Benchmark for CsCl-type GdAl (Pm-3m)

### Density
| source | value | notes |
|---|---|---|
| experiment | 5.937 g/cm³ | cubic, X-ray density |
| r²SCAN | 6.37 g/cm³ | calculated |